First-principles data

| compound | symmetry | system | theory | remark | calculated bandgap energy [eV] | observed |
|---|---|---|---|---|---|---|
| wurtzite zinc selenide | P63mc | - | HSE06@PBE | - | 2.4 | band gap 2.8 eV (wurtzite, 300 K, direct) |
| AlB3N3Sb | Pmm2 | - | TPSS | - | 0.0 | - |
| VCo2Si6 | P-3m1 | - | DFT-PBE | - | 0.0 | - |
| HgCdSTe | R3m | at 0.5 GPa | DFT-PBE | - | 0.0 | - |
| HfTiN2 | Pmmn | +1.2% shear strain between [010] and [001] | DFT-PBE | - | 0.0 | - |
| ordered Si0.125Ge0.875 | Pmm2 | +1% biaxial strain in the (100) plane | PBE0 | doubtful: the run may have ended in a false, metastable or unconverged electronic or spin state | 0.2 | - |
| TiMo3Se4Te4 | P3m1 | -1% biaxial strain in the (0001) plane | PBE+rVV10L | - | 0.0 | - |
| HgCd2S2Se | Imm2 | on the lattice of HgZn2S2Se | HSE06@PBE | - | 1.5 | - |
| magnesium germanium arsenide (MgGeAs2) | Pna21 | - | DFT-PBEsol | - | 0.8 | - |
| ordered GaSe0.5S0.5 | - | free-standing 2D crystal, +3% biaxial strain in its plane | DFT-PBEsol | - | 1.6 | - |
| YCd4SbO4 | P4/mmm | at 2.5 GPa | DFT-PBEsol | doubtful: so small a gap may close between the k-points | 0.1 | - |
| GaB4N3As2 | Cm | - | HSE06@PBE | - | 1.3 | - |